hydroxylated wurtzite ZnO(0001) slab carrying 5.6 bridging OH groups per square nanometer, band of the Mo-O stretch of O bonded to Mo (one mode per cell) at the reacting site after the step O-H* + MoO2Cl2 → O-MoO2Cl* + HCl, 1.1 nm² cell / rev-vdW-DF2 (remark: such values missed their lab check in r2SCAN+rVV10; the slab has an unscreened polarization field; the product may have lower forms) / harmonic wavenumber: 973 cm-1
reaction Rh(cod)(Cp)* + O* → Rh(cyclo[CH2CH2CHCHCH2CHCHCH])(Cp)* + OH* on Rh(111) precovered with 7.6 O per nm², 1.57 nm² cell, cod: 1,5-cyclooctadiene / optB88-vdW//rev-vdW-DF2 (remark: the same calculation in rev-vdW-DF2 missed its lab check on clean surfaces' barriers; the layer rearranges into a higher form than its reference, and a lower one may exist; the search may have missed a lower arrangement of the layer; the clean surface's cell may differ in width; it binds differently on the clean surface) / energy of the transition state less that on the clean surface, both relative to the gas: 0.32 eV
the MnP-type NiSi(010) / about 10 Å of melt-quenched TiN / MnP-type NiSi(010) junction, the lowest in energy of 3 small samples, listed from the bottom up, close-packed rows parallel / LAK + Landauer transport (remark: the same calculation in r2SCAN missed its lab check on sharp joins of pure metals; a learned potential made the glass) / specific resistance: 6.32 fΩ m² / mean electron reflection probability: 78.0 % / Landauer conductance per area: 0.1235 ×10¹⁵ S/m²
gas-phase dissociation Si(nPr)Cl → Si(nPr) + Cl / PBE0-D3(BJ)//ωB97X-D3(BJ) (remark: not checked against measurements) / bond dissociation energy at 0 K: 4.48 eV
hydroxylated monoclinic ZrO2(-111), with 4.5 bridging OH per nm², after replacing 1.5 OH per nm² by Br, 1.33 nm² cell / HSE06//r²SCAN+rVV10 / highest occupied level of the slab's upper half (relative to vacuum): -7.40 eV / lowest unoccupied level of the slab's upper half (relative to vacuum): -2.47 eV
tungsten monocarbide (space group P-6m2), O at a vacancy trap on the C sublattice, O next to 6 W and 8 C, including the vacancy's formation, O taken from H2O with release of H2, removed C referred to the pure element / DFT (r2SCAN) (remark: not checked against measurements) / solution energy (without zero-point energy): 0.37 eV / solution energy (with zero-point energy): 0.15 eV
magnesium and silicon co-doped zinc blende GaN, 8.33 at.% Mg and 8.33 at.% Si on the cation sublattice, stress-free, one quasi-random Ga40Mg4Si4N48 cell / DFT (r2SCAN) (remark: not checked against measurements) / energy relative to the wurtzite phase: -7.0 meV per formula unit
magnesium-doped wurtzite ZnO (66.7% of cation sites), stress-free, one quasi-random Mg32Zn16O48 cell, uniform polarization reversal through the layered hexagonal structure / r²SCAN+rVV10 (remark: not checked against measurements; the path passes a structure below both polar states) / switching barrier: 17.4 meV per formula unit
oxygen atom replacing sulfur in a free-standing 1T-HfS2 monolayer / hybrid DFT (HSE06) (remark: not checked against measurements) / formation energy when neutral (from O2 gas and α-S): -2.32 eV
pristine Mo(110), reaction [C5H7O2]* + MoCp2H2 → H* + [C5H7O2]MoH(C5H5)2* (MoCp2H2 = bis(cyclopentadienyl)dihydridomolybdenum) at a full inhibitor layer of acetylacetone (enol) (bound by Hacac → C5H7O2* + ½ H2; 3.3 per nm²), less one molecule per cell,, 1.54 nm² cell, gas at 10 Pa / transition-state theory on optB88-vdW//r²SCAN+rVV10 (remark: not checked against measurements; from a constrained structure, not a true saddle; the final products' energy is unknown; with estimated vibrations) / log10 of the net rate per site in s⁻¹, ignoring competing reactions (150 °C): -48.8 / log10 of the net rate per site in s⁻¹, ignoring competing reactions (250 °C): -39.7 / log10 of the net rate per site in s⁻¹, ignoring competing reactions (350 °C): -33.5
dissociation of adsorbed CH3C(O)NCH into adsorbed CH3C(O)NC and H on Ru(0001) / harmonic transition-state theory on optB88-vdW//rev-vdW-DF2 (remark: the same calculation in rev-vdW-DF2 missed its lab check on barriers) / log10 of the forward rate constant in s⁻¹ (200 °C): 8.9 / log10 of the forward rate constant in s⁻¹ (300 °C): 9.8 / log10 of the forward rate constant in s⁻¹ (400 °C): 10.4 / log10 of the backward rate constant in s⁻¹ (300 °C, per site at unit coverages): 6.2
dissociative ionization of gas-phase SnH(NH2) by electron impact to give Sn(NH2)⁺ + H + 2e⁻ / ωB97M-V//ωB97X-D3(BJ) (remark: not checked against measurements) / thermochemical threshold energy at 0 K: 9.28 eV
amorphous SiO2 surface bearing 4.1 OH groups per nm², RuO4 adsorbed on a full inhibitor layer of butyl(dimethylamino)dimethylsilane (bound by SiMe2(nBu)(NMe2) + H* → SiC6H15* + C2H7N; 2.1 per nm²), 1.45 nm² cell / r²SCAN+rVV10 (remark: one patch of a glass that a learned potential made; the slab has a lower form) / shortest distance from the molecule's Ru to the surface's O: 3.05 Å / height of the precursor's Ru above the undisturbed layer's top heavy atom: -1.9 Å / net Bader charge of the adsorbed molecule: -0.06 e
gas-phase dissociative electron attachment e⁻ + Rh(allyl)(CO)3 → Rh(CO)3 + allyl⁻ / r²SCAN-D4//ωB97X-D3(BJ) (remark: not checked against measurements) / thermochemical threshold energy at 0 K: 1.86 eV
amorphous In-Ga-Zn-O (In:Ga:Zn = 1:4:1), Ga atom (bonded to 4 O; 2.39 Å from the defect) at interstitial H (charge -1; as a hydroxyl; nearest metals Ga at 2.4 Å, In at 2.4 Å, Ga at 2.6 Å, Ga at 2.7 Å and Ga at 3.3 Å) / HSE06 on r²SCAN geometries (remark: such values missed their lab check; a learned potential made the glass; metals trap two of the electrons, and in HSE06 such forms are almost never as stable as charge +1; includes a lasting rearrangement of the glass) / quadrupole coupling C_Q of ⁷¹Ga: -16.5 MHz
gas-phase dissociative ionization e⁻ + Htfac → CH3C(O)CHC(CF2)OH + F⁺ + 2 e⁻, parent molecule: trifluoroacetylacetone (enol) / ωB97M-V//ωB97X-D3(BJ) / thermochemical threshold energy at 0 K: 22.34 eV
indium gallium zinc oxide (space group P2/m), Zn-on-Ga antisite defect adjacent to a Sn dopant on an In site, Ga and Zn ordered in rows, charge +1, spin 1/2, on the In site with 6 O at a mean 2.19 Å, about Cs symmetry, nucleus: Zn with 4 O at 1.97 Å, part of the defect, 2.52 Å from the atom with the most spin / DD-PBE0 on HSE06 geometries (remark: the isotropic part lacks core polarization) / isotropic ⁶⁷Zn hyperfine coupling a: -19.0 MHz / axial ⁶⁷Zn hyperfine coupling b (A∥ = a + 2b): 2.04 MHz
clean alpha-phase Al2O3(0001) substrate after WCl5 adsorption, coverage 0.73 per nm², intact / r²SCAN+rVV10 (remark: at best metastable, as a reacted form is lower in r2SCAN+rVV10; a bond of the surface opens) / deformation energy of the surface: 4.89 eV / deformation energy of the adsorbate: 2.45 eV / interaction energy of the deformed adsorbate and surface: -10.49 eV / nonlocal dispersion term of the adsorption energy: -0.49 eV / zero-point energy change on adsorption: 0.04 eV / highest harmonic wavenumber of the adsorbate: 403 cm-1
gas-phase oxidative addition Ru(tmm)(CO)2 + HI → RuH(tmm)I(CO)2, tmm: trimethylenemethane / ωB97M-V//ωB97X-D3(BJ) (remark: this method missed its lab check on transition metals' reaction enthalpies; a species has a lower, rearranged form; a species is a high-lying triplet, not what would really form) / reaction enthalpy at 298 K: 32.9 kJ/mol / Gibbs energy of reaction at 100 °C and 1 bar: 77.0 kJ/mol / Gibbs energy of reaction at 200 °C and 1 bar: 89.2 kJ/mol / Gibbs energy of reaction at 300 °C and 1 bar: 101.2 kJ/mol / Gibbs energy of reaction at 400 °C and 1 bar: 113.1 kJ/mol
Zn(C2H5)F adsorbed on Ir(111) / r²SCAN+rVV10//rev-vdW-DF2 (remark: the same calculation in rev-vdW-DF2 missed its lab check on binding energies; some starts fell apart, so it may be short-lived) / harmonic free energy of adsorption at 10 Pa (200 °C): -0.58 eV / harmonic free energy of adsorption at 10 Pa (300 °C): -0.34 eV / harmonic free energy of adsorption at 10 Pa (400 °C): -0.11 eV
hydroxylated β-Ga2O3(010), with 5.8 terminal OH and 5.8 bridging OH per nm², etch step *Ga + *OH + HCl(g) → *Ga-Cl + H2O(g) (HCl turning OH into H2O), 1.37 nm² cell / r²SCAN+rVV10 / zero-point correction to the reaction energy (from the separated reactants to the separated products): 0.05 eV
electron-impact fragmentation of Ir(CO)(N2) gas into the anion Ir(CO)⁻ and the cation N2⁺ / r²SCAN-D4//ωB97X-D3(BJ) (remark: not checked against measurements; includes a large, rough spin-orbit shift) / thermochemical threshold energy at 0 K: 15.58 eV
0°-aligned ZrSe2-on-GaSe heterobilayer in the AbbA CaB registry, sites lettered from the bottom, anions in capitals, strained to a common lattice / rev-vdW-DF2 (remark: not checked against measurements) / electrostatic potential step (vacuum above minus below): 14.4 mV / interlayer shear mode of rigid layers: 11.2 cm-1 / interlayer breathing mode of rigid layers: 27.5 cm-1
aqueous reaction in which the HO2⁻ anion oxidizes the germanium–silicon bond of the SiGe model cluster Ge(SiH3)(OH)2-SiH3, 2 further explicit waters, etchant at 1 mol/L, multistep oxidation / ωB97M-V/SMD//B3LYP-D4 (remark: this method missed its lab check) / Gibbs energy of the reactant complex relative to the separated reactants (25 °C): 20.6 kJ/mol / Gibbs energy of the first transition state relative to the separated reactants (Ge-O forms, 25 °C): 22.6 kJ/mol / Gibbs energy of the first intermediate relative to the separated reactants (adduct, 25 °C): 15.9 kJ/mol / Gibbs energy of the second transition state relative to the separated reactants (Si-O forms and Ge-O breaks, 25 °C): 32.2 kJ/mol / Gibbs energy of the second intermediate relative to the separated reactants (with the bond whole, 25 °C): -0.6 kJ/mol / Gibbs energy of the third transition state relative to the separated reactants (Ge-Si breaks, 25 °C): 20.9 kJ/mol